Computed values

With DFT-r2SCAN, we obtain for Ti-site W at the (113) twin boundary in the C54 phase of TiSi2 (Ti site, 3.5 Å from GB plane, Γ = 1/(0.72 nm²), axes a < b < c) (remark: not checked against measurements) an energy of the segregated solute minus that of the solute on a substitutional site in bulk TiSi2 of 0.15 eV.